Calculated properties

the gas-phase reaction SiMe3(nPr) → SiMe3 + nPr
functional: a collision-limit estimate on r²SCAN-D4//PBE0-D3(BJ)
remark: not checked against measurements
log₁₀ of the upper-bound high-pressure-limit rate coefficient in s⁻¹ at 200 °C: -17.2
log₁₀ of the upper-bound high-pressure-limit rate coefficient in s⁻¹ at 300 °C: -10.7
log₁₀ of the upper-bound high-pressure-limit rate coefficient in s⁻¹ at 400 °C: -6.2

gas-phase reaction Si(CF3)Cl3 → Si(CF3)Cl2 + Cl
functional: a collision-limit estimate on CCSD(T)//PBE0-D3(BJ)
remark: not checked against measurements
log₁₀ of the upper-bound high-pressure-limit rate coefficient in s⁻¹ at 200 °C: -32.8
log₁₀ of the upper-bound high-pressure-limit rate coefficient in s⁻¹ at 300 °C: -24.0
log₁₀ of the upper-bound high-pressure-limit rate coefficient in s⁻¹ at 400 °C: -17.8

gas-phase reaction W(NtBu)2Me2 → W(NtBu)2Me + Me
functional: a collision-limit estimate on ωB97M(2)//PBE0-D3(BJ)
remark: not checked against measurements
log₁₀ of the upper-bound high-pressure-limit rate coefficient in s⁻¹ at 200 °C: -18.1
log₁₀ of the upper-bound high-pressure-limit rate coefficient in s⁻¹ at 300 °C: -11.7
log₁₀ of the upper-bound high-pressure-limit rate coefficient in s⁻¹ at 400 °C: -7.2

gas-phase reaction Sn(nacnac)2 → Sn(nacnac) + nacnac, nacnac: N,N'-dimethyl-2,4-pentanediiminato
functional: a collision-limit estimate on PBE0-D3(BJ)
remark: not checked against measurements
log₁₀ of the upper-bound high-pressure-limit rate coefficient in s⁻¹ at 200 °C: -8.5
log₁₀ of the upper-bound high-pressure-limit rate coefficient in s⁻¹ at 300 °C: -3.2
log₁₀ of the upper-bound high-pressure-limit rate coefficient in s⁻¹ at 400 °C: 0.5